Computed values

| crystal | symmetry | system | lab value | method | result |
|---|---|---|---|---|---|
| CuNi7C2 | P4/mmm | - | - | LDA | ρ 8.444 g/cm^3; average nearest-neighbor distance 1.973 Å; unit-cell edge length a 5.133 Å; c-axis length 3.720 Å; avg. 1NN shell distance (Ni site) 2.363 Å |
| CsY2CuS4 | Cmcm | - | - | PBEsol | ρ 4.473 g/cm^3; average nearest-neighbor distance 2.586 Å; unit-cell edge length a 3.944 Å; b-axis lattice constant 13.88 Å; c-axis length 13.63 Å; avg. NN distance at the Cs site (6 neighbors) 3.330 Å |
| SnSSe | P63mc | - | - | PBE+D3(BJ) | ρ 5.575 g/cm^3; average nearest-neighbor distance 2.704 Å; unit-cell edge length a 3.711 Å; c-axis length 11.48 Å; avg. NN distance at the Sn site (6 neighbors) 2.718 Å |
| YSc2AlN4 | I4/mmm | - | - | r²SCAN | ρ 4.681 g/cm^3; average nearest-neighbor distance 2.142 Å; unit-cell edge length a 4.596 Å; c-axis length 8.795 Å; avg. NN distance at the Al site (6 neighbors) 2.203 Å |
| AgNaNiF4 | I4mm | - | - | PBEsol | ρ 4.835 g/cm^3; average nearest-neighbor distance 2.045 Å; unit-cell edge length a 3.923 Å; c-axis length 11.85 Å; avg. NN distance at the Ag site (9 neighbors) 2.676 Å |
| BaCaRuO4 | I4mm | - | - | PBE | ρ 5.705 g/cm^3; average nearest-neighbor distance 2.151 Å; unit-cell edge length a 3.919 Å; c-axis length 12.98 Å |
| FeInO3 | R32 | - | - | PBEsol | ρ 6.442 g/cm^3; average nearest-neighbor distance 2.023 Å; unit-cell edge length a 5.274 Å; c-axis length 14.04 Å; avg. NN distance at the In site (6 neighbors) 2.188 Å |
| HfTe2 | P-3m1 | - | a = 3.951, c = 6.659 Å (CdI2 type) | PBE+D3(BJ) | ρ 8.408 g/cm^3; average nearest-neighbor distance 2.870 Å; unit-cell edge length a 3.883 Å; c-axis length 6.559 Å; avg. NN distance at the Te site (3 neighbors) 2.870 Å |
| TaTiSi2 | Pmmm | - | - | PBEsol | ρ 7.989 g/cm^3; average nearest-neighbor distance 2.581 Å; unit-cell edge length a 3.545 Å; b-axis lattice constant 3.751 Å; c-axis length 4.455 Å; avg. NN distance at the Ta site (12 neighbors) 2.780 Å |
| ZrS2 | Fm-3m | - | ZrS2 (P-3m1): density 3.78 g/cm³ | PBEsol | ρ 4.353 g/cm^3; average nearest-neighbor distance 2.680 Å; unit-cell edge length a 6.189 Å; avg. NN distance at the S site (4 neighbors) 2.680 Å |
| Cs2AgYCl6 | P4/mmm | - | - | PBEsol | ρ 3.638 g/cm^3; average nearest-neighbor distance 2.767 Å; unit-cell edge length a 5.254 Å; c-axis length 11.17 Å; avg. NN distance at the Y site (6 neighbors) 2.603 Å |
| Al6P5As | P3m1 | - | - | PBEsol | ρ 2.601 g/cm^3; average nearest-neighbor distance 2.374 Å; unit-cell edge length a 3.892 Å; c-axis length 19.06 Å; avg. NN distance at the Al site (4 neighbors) 2.383 Å |
| Ba4CaO5 | I4/mmm | - | - | PBE | ρ 5.336 g/cm^3; average nearest-neighbor distance 2.571 Å; unit-cell edge length a 3.892 Å; c-axis length 27.51 Å; avg. NN distance at the Ca site (6 neighbors) 2.627 Å |
| IrCuAl | Pmmm | - | - | PBEsol | ρ 9.917 g/cm^3; average nearest-neighbor distance 2.439 Å; unit-cell edge length a 2.693 Å; b-axis lattice constant 4.183 Å; c-axis length 12.61 Å; avg. NN distance at the Ir site (10 neighbors) 2.650 Å |
| BiSb | P4/mmm | initial symmetry Pm | BiSb (R-3m): density 8.392 g/cm³ (284.15 K, specific gravity of Bi-Sb alloy) | r²SCAN | ρ 8.544 g/cm^3; average nearest-neighbor distance 3.174 Å; unit-cell edge length a 4.501 Å; c-axis length 3.174 Å; min. NN distance for Bi 3.174 Å |
| Mg4S2SeTe | P3m1 | - | - | PBEsol | ρ 2.957 g/cm^3; average nearest-neighbor distance 2.506 Å; unit-cell edge length a 4.200 Å; c-axis length 13.53 Å; avg. NN distance at the Mg site (4 neighbors) 2.567 Å |
| La2CuIn | P4/mmm | - | - | PBE | ρ 6.835 g/cm^3; average nearest-neighbor distance 3.247 Å; unit-cell edge length a 3.744 Å; c-axis length 7.906 Å; avg. NN distance at the In site (14 neighbors) 3.594 Å |
| YAl5N6 | P-3m1 | - | - | r²SCAN | ρ 4.613 g/cm^3; average nearest-neighbor distance 2.077 Å; unit-cell edge length a 2.964 Å; c-axis length 14.57 Å; avg. NN distance at the Al site (6 neighbors) 2.062 Å |
| Sr2SnTiO6 | I4/m | - | - | PBEsol | ρ 5.805 g/cm^3; average nearest-neighbor distance 2.092 Å; unit-cell edge length a 5.585 Å; c-axis length 8.030 Å; avg. NN distance at the Sn site (6 neighbors) 2.054 Å |
| AgIn2Sn2 | I4/mmm | - | - | PBEsol | ρ 7.973 g/cm^3; average nearest-neighbor distance 3.115 Å; unit-cell edge length a 3.243 Å; c-axis length 22.78 Å; avg. NN distance at the Ag site (12 neighbors) 3.100 Å |
| Cs | Fm-3m | - | Cs (bcc, Im-3m): density 1.873 g/cm³ (293.2 K) | PBEsol | ρ 2.015 g/cm^3; average nearest-neighbor distance 5.370 Å; unit-cell edge length a 7.595 Å; min. NN distance for Cs 5.370 Å |
| BaSrRuTiO6 | F-43m | - | - | PBE | ρ 6.166 g/cm^3; average nearest-neighbor distance 2.151 Å; unit-cell edge length a 7.969 Å; avg. NN distance at the Ti site (6 neighbors) 1.981 Å |
| InAlPSb | R3m | - | - | PBEsol | ρ 4.495 g/cm^3; average nearest-neighbor distance 2.486 Å; unit-cell edge length a 4.262 Å; c-axis length 20.75 Å; avg. NN distance at the P site (4 neighbors) 2.532 Å |
| Al5PAs3Sb | R3m | - | - | PBEsol | ρ 3.618 g/cm^3; average nearest-neighbor distance 2.450 Å; unit-cell edge length a 4.049 Å; c-axis length 49.70 Å; avg. NN distance at the Al site (4 neighbors) 2.483 Å |
| cubic Laves phase Au2Na | - | under uniaxial strain of +1.5% in the [110] direction | - | PBE | ρ 11.02 g/cm^3; average nearest-neighbor distance 2.958 Å; shortest Na–neighbor distance in the first coordination shell 3.266 Å; longest Na–X distance (X = first-shell neighbor) 3.459 Å; avg. transverse strain εT -0.456 % |
| CdZnSSe | P3m1 | - | - | PBEsol | ρ 5.104 g/cm^3; average nearest-neighbor distance 2.441 Å; unit-cell edge length a 4.015 Å; c-axis length 6.729 Å; avg. NN distance at the Cd site (4 neighbors) 2.562 Å |
| YSi2NbO8 | I-4m2 | - | - | PBE | ρ 4.476 g/cm^3; average nearest-neighbor distance 1.732 Å; unit-cell edge length a 6.734 Å; c-axis length 5.987 Å; avg. NN distance at the Y site (8 neighbors) 2.299 Å |
| LiAu2N | P4/mmm | - | - | PBEsol | ρ 9.993 g/cm^3; average nearest-neighbor distance 2.037 Å; unit-cell edge length a 4.154 Å; c-axis length 3.994 Å; avg. NN distance at the Li site (2 neighbors) 1.997 Å |
| BiSbSe3 | Cc | - | - | PBEsol | ρ 7.005 g/cm^3; average nearest-neighbor distance 2.718 Å; unit-cell edge length a 10.49 Å; b-axis lattice constant 7.451 Å; c-axis length 7.254 Å; conventional-cell β 108.3 degrees |
| ZrNb2TaN4 | Cm | - | - | PBE | ρ 9.433 g/cm^3; average nearest-neighbor distance 2.230 Å; unit-cell edge length a 12.82 Å; b-axis lattice constant 2.983 Å; c-axis length 5.169 Å; conventional-cell β 113.7 degrees |
| ScBN2 | R-3m | - | - | PBE | ρ 4.119 g/cm^3; average nearest-neighbor distance 1.992 Å; unit-cell edge length a 2.882 Å; c-axis length 28.17 Å; avg. NN distance at the B site (6 neighbors) 1.930 Å |
| Cs2AgTiF6 | Fm-3m | - | - | PBE | ρ 4.778 g/cm^3; average nearest-neighbor distance 2.297 Å; unit-cell edge length a 9.063 Å; avg. NN distance at the Cs site (12 neighbors) 3.215 Å |